[r2SCAN+rVV10] Mg-doped zinc-blende BeO (4.17% of cations replaced), cell and ions relaxed to zero stress, single Be46Mg2O48 SQS cell: effective coordination number of Be = 4.0, mean bond length of Be = 1.647 Å, effective coordination number of Mg = 4.0, mean bond length of Mg = 1.865 Å, effective coordination number of O = 3.9, mean bond length of O = 1.650 Å
[r2SCAN+rVV10] antipolar Pbca phase of Hf0.5Zr0.5O2 with Be substituted on 3.12% of the cation sites and 1.56% of the O sites vacant for charge compensation, -2% biaxial strain relative to the polar phase's (111) plane, lowest-energy orientation for this phase, one Zr16Hf15BeO63 SQS cell: effective coordination number of Be = 3.0, mean bond length of Be = 1.578 Å, effective coordination number of Hf = 6.7, mean bond length of Hf = 2.117 Å, effective coordination number of Zr = 6.7, mean bond length of Zr = 2.136 Å